First-principles data

Task: estimate the HISS result for an arsenic atom occupying a phosphorus lattice site in a sheet of NaAlP2Se6 (x_As = 12.5%).
Answer: conduction band minimum below the vacuum level 3.60 eV

Q: What does DFT (PBEsol) give for the (100) surface of KNaSmNbO5 [P4/nmm] (5.6 Å film)?
A: The electron work function is 3.65 eV.

Task: estimate the PBE0 result for a neutral O vacancy (4-fold site) in BaSrGa4O8 [P-31m] (42-atom cell).
Answer: computed largest gap near E_F 4.537 eV and computed occupied-unoccupied gap 4.537 eV

Task: estimate the DFT (r2SCAN) result for NbV3As4Te4 [C2].
Answer: theoretical density 7.207 g cm⁻³, mean NN distance 2.660 Å, lattice parameter a 6.479 Å, cell length b 12.47 Å, c lattice constant 6.484 Å and conventional unit cell angle β 111.7 deg

Task: estimate the r2SCAN+rVV10 result for a neutral vacant silicon site in PtAl4Si [P4/mmm] (supercell of 24 atoms).
Answer: DOS near E_F (about ±0.4 eV) 0.277 states/eV per atom

Q: What does hybrid DFT (HSE06) give for a mercury atom occupying a gold lattice site in La2Ni4AuSb3 [P-4m2] (1/4 substitution)?
A: The substitution energy is 0.26 eV.

Q: What does r2SCANh give for Ga substituting for Al (site 1 of 2) in In5Al2Sb7 [Cm] (1 in 6)?
A: The computed largest gap near E_F is 0.773 eV and the computed occupied-unoccupied gap is 0.773 eV.

Q: What does DFT (PBEsol) give for the (0001) surface of Fe2Ni7 [P-31m] (12.0 Å film)?
A: The computed electronic band gap is 0.00 eV.

Q: What does DFT (r2SCAN) give for Pd6Cu3AgSb2 [Cm]?
A: The DOS near E_F (about ±0.4 eV) is 0.346 states/eV per atom.

Q: What does DFT (PBEsol) give for a zinc atom occupying a palladium lattice site in BaPdNiGa [R3m] (1/8 substitution)?
A: The DOS near E_F (about ±0.4 eV) is 0.562 states/eV per atom.

Q: What does hybrid DFT (HSE06) give for TiMo3(110) [Fm-3m] (4.4 Å thick film) (remark: doubtful)?
A: The DOS near E_F (about ±0.2 eV) is 0.804 states/eV per atom.

Task: estimate the rVV10 result for a neutral S vacancy (site 4 of 7) in W3VS7Te [P3m1] (36-atom cell, from the pure elements).
Answer: formation enthalpy 3.37 eV

Task: estimate the optPBE-vdW result for Mg2PtAl(0001) [P63/mmc] (12.9 Å thick film) (remark: doubtful: it includes the strain energy of another functional's geometry).
Answer: surface energy σ 0.94 J/m²

Task: estimate the DFT (PBEsol) result for the (010) surface of MgCd2SSe2 [Cmc21] (7.3 Å film).
Answer: surface energy σ 0.38 J/m²

Q: What does DFT (r2SCAN) give for Nb2IrAl3 [P63/mmc]?
A: The lattice parameter a is 5.175 Å, the c lattice constant is 7.981 Å, the theoretical density is 8.234 g cm⁻³, the mean NN distance is 2.612 Å and the average distance d_avg from Ir to the 6 nearest atoms is 2.507 Å.

Task: estimate the DFT (LDA) result for a molybdenum atom occupying an iron lattice site (site 2 of 5) in Fe5Ni3 [R3m] (x_Mo = 20%).
Answer: DOS near E_F (about ±0.4 eV) 1.392 states/eV per atom, spin polarization around the Fermi energy -27.62 %, cell spin magnetic moment 11.27 Bohr magnetons and highest spin magnetic moment among all atomic sites 2.527 Bohr magnetons